Computed values

According to r2SCAN+rVV10, the reaction Al-O + HCl → Al-Cl + H-O of one molecule with one Al-O bond in vitreous Zr₂Al₂O₇ (at one 1.83 Å bond picked for a low product, with the attacked Al bonded to 5 O, and the leaving O to 2 Al and 1 Zr at angles of 111° and 127° to the bond, in the product) (remark: a learned potential made the glass; other bonds change too; the molecule splits at another bond first; the attacked bond doesn't fully break) has a net charge on the attacked Al by Bader partitioning of 2.51 e, a Bader charge of the leaving oxygen of -1.50 e, a Bader charge of the molecule-derived Cl of -0.80 e and a q_Bader(transferred H) of 0.64 e.

According to PBEsol, Ti_Al in wurtzite AlN in P6₃mc (defect charge -1, spin magnetic moment 2 μ_B) has a minimum principal value of the onsite force-constant tensor Φ_ii of the titanium atom of 8.2 eV/Å², a Ti self-force constant in the principal direction of intermediate stiffness of 21.1 eV/Å² and an on-site spring constant k_max of titanium in the direction of greatest stiffness of 21.1 eV/Å².

According to ωB97X-D3(BJ), the product complex of the gas-phase silylation MoCp2Cl2 + SiH4 → Mo(SiH3)CpCl2 + CpH (S = 0) has an entropy relative to the separated reactants at 298 K and 1 bar of -178.1 J/(mol K), a carbon–silicon interatomic distance for the additional bond joining the reactants of 2.41 Å, a C-Si Mayer bond order (extra bond between the reactants) of 0.32, a chlorine–silicon interatomic distance for the additional bond joining the reactants of 2.45 Å, a Cl-Si Mayer bond order (extra bond between the reactants) of 0.41 and a Hirshfeld charge of the first reactant fragment of 0.09 e.

At the binary-encounter-Bethe (BEB) theory on Hartree-Fock orbitals with an ωB97M-V threshold level, gaseous Mn(OH)(Me-amd) (name: (N,N'-dimethylacetamidinato)(hydroxo)manganese) (remark: not checked against measurements; its ionization threshold is unsure) shows a total electron-impact ionization cross section at 50 eV of 16.9 Å², a total electron-impact ionization cross section at 70 eV of 18.4 Å², a total electron-impact ionization cross section at 100 eV of 18.5 Å², a total electron-impact ionization cross section at 200 eV of 15.4 Å², a total electron-impact ionization cross section at 500 eV of 9.42 Å² and a total electron-impact ionization cross section at 1000 eV of 5.82 Å².

According to HSE06 on r2SCAN geometries, a Ga atom (bonded to 4 O; to 5 O without the defect; 2.40 Å from the defect) at an O vacancy (charge 0; the missing O was bonded to 3 Ga; nearest metals Ga at 1.6 Å, Ga at 1.7 Å, Ga at 2.4 Å, Zn at 3.0 Å and Zn at 3.4 Å) in amorphous Ga-Zn oxide (Ga:Zn = 1:1) (remark: such values missed their lab check; a learned potential made the glass) has a ⁷¹Ga QCC (C_Q) of 40.2 MHz.

According to HSE06, Rh on Al's site in AlSb in F-43m (with the pure elements as reservoirs) (remark: a hybrid suits this metal reservoir poorly; not checked against measurements) has a formation energy with the Fermi level at midgap of 1.61 eV, a thermodynamically stable charge state at E_F = E_VBM + E_g/2 of -1 e, an E_f(q = +1, E_F = E_VBM) of 1.33 eV, an E_f(q = 0, E_F = E_VBM) of 1.70 eV, an E_f(q = -1, E_F = E_VBM) of 2.49 eV and an E_f(q = -2, E_F = E_VBM) of 3.73 eV.

According to r2SCAN + transition-state theory with a kT/h prefactor, a near-interface Ga dangling bond backed by three As, Al₂O₃ on In₀.₅Ga₀.₅As(110) (1.2 Å into the In0.5Ga0.5As from interface 1, the upper (110) face of In0.5Ga0.5As against Al2O3, total charge +1, reaction: Ga-H + H in a bond of the channel → bare Ga + H2) (remark: one path at one site in one model; the bonds that change differ from those named; not checked against measurements) has a base-10 logarithm of the reverse rate constant (s⁻¹) including zero-point energy at 125 °C of -1.8 and a base-10 logarithm of the reverse rate constant (s⁻¹) including zero-point energy at 400 °C of 4.4.

According to rev-vdW-DF2//r2SCAN+rVV10, the etch step (*N)3Si(OH) + H2O(g) → (*N)2Si(OH)2 + *NH (H2O breaking the Si-N back bond, with a neighbouring group of the surface as the proton's relay) on amorphous Si₃N₄ functionalized with NH₂ (4.3/nm²) and NH (4.3/nm²) (Si center, neighbors before reaction O (1.65 Å), N (1.73 Å), N (1.78 Å) and N (1.79 Å), scission of the 1.73 Å bond, 1.16 nm² cell) (remark: not checked against measurements; its edge-sharing tetrahedra may be unusually reactive; one patch of a glass that a learned potential made; one site of one small amorphous model; the surface is metastable, as it has a lower form) has a product energy relative to the separated reactants of -0.24 eV.